PET-MAD-S 1.6 (machine-learned potential) predicts that the (010) surface of RaAg<sub>2</sub>SnS<sub>4</sub> in I222, #23 (14.5 Å slab) has a surface energy of 0.3 J/m².

PBEsol+DMFT gives a neutral Mn vacancy in a sheet of MnSnS4 (36-atom cell) a largest lasting moment of a d shell in the paramagnet of 3.301 μB and a largest instantaneous moment of a d shell of 3.518 μB.

HISS predicts that a thin film exposing the (100) face of Fe<sub>2</sub>Pt<sub>2</sub>Ni<sub>5</sub> (thickness: approx. 12 Å, indexing: ordered cell) has a net magnetic moment of 1.3 μB per atom.

r2SCAN-L gives a 2D form of ordered PtS<sub>0.75</sub>Se<sub>1.25</sub> in Pm, #6 (number of layers: 2) (remark: doubtful) an ionization potential of 5.2 eV.

DFT-r2SCAN predicts that a neutral Mg vacancy (site 2 of 3) in Mg5HfAg4 in P4/mmm (40-atom cell, from the pure elements) has a formation energy of 1.5 eV.

r2SCAN+rVV10 gives Pb5SnS5Te in Cm a calculated widest gap near the Fermi level of 1.194 eV and a calculated gap between filled and empty levels of 1.194 eV.

HISS gives a neutral N vacancy in GaAl4NAs4 in Cm (50-atom cell) a calculated gap between filled and empty levels of 0.700 eV, a net spin moment of the cell of 1 μB and a largest spin moment on one atom of 0.053 μB.

r2SCAN+D3(BJ)-ATM+SOC gives a neutral vacancy on the Ge sublattice (site 2 of 2) in ordered Sn<sub>0.25</sub>Ge<sub>0.75</sub>Se<sub>2</sub> in C2, #5 (vs. pure elements, 36 atoms/cell) (remark: doubtful: it includes the strain energy of another functional's geometry) a formation energy of 2.7 eV.

DFT-HSE06 predicts that Sn substituting for Pb (site 1 of 3) in Pb6S2Se3Te in P-3m1 (1 in 24) (remark: doubtful: the cells may differ in a second way, such as a distortion that only some of them made, so their differences needn't come from the stated change) has a calculated widest gap near the Fermi level of 0.709 eV and a calculated gap between filled and empty levels of 0.709 eV.

OFR2 predicts that Mn<sub>2</sub>Co<sub>2</sub>Ni<sub>2</sub>Au<sub>2</sub>N in Fmmm, #69 (remark: doubtful: it includes the strain energy of another functional's geometry) has a formation energy of -0.1 eV per atom.

optB88-vdW predicts that a Ge-for-Al substitution in CsCl-type PdAl (1 out of 16) has a density of states within about 0.4 eV of the Fermi level of 0.341 states/eV per atom.

DFT-HSE06 predicts that the (010) surface of RbAu2PSe4 in I222 (16.0 Å film) has a mean distance to the nearest neighbour of 2.457 Å, a distance between the film's outermost nuclei of 15.53 Å and a shortest distance between two atoms of 2.224 Å.